Ir in Fm-3m, in uniaxial strain normal to (100), lateral lattice held by r²SCAN (remark: past the first instability in r2SCAN) → volumetric strain at a tensile strain of 12% 12.0 %, volumetric strain at a tensile strain of 15% 15.0 %, volumetric strain at a tensile strain of 18% 18.0 %, volumetric strain at a tensile strain of 21% 21.0 %, volumetric strain at a tensile strain of 24% 24.0 %, volumetric strain at a tensile strain of 27% 27.0 %
m-hafnium dioxide, Mo dopant on a Hf site (Mo_{Hf}), charge +2 by r²SCAN → Mo–O distance (4th nearest O atom) 2.01 angstrom, bond-stretching force constant k between Mo and its 4th closest O atom 5.6 eV/Å², Mo–O distance (5th nearest O atom) 2.04 angstrom, bond-stretching force constant k between Mo and its 5th closest O atom 3.9 eV/Å², Mo–O distance (6th nearest O atom) 2.17 angstrom, bond-stretching force constant k between Mo and its 6th closest O atom 0.7 eV/Å²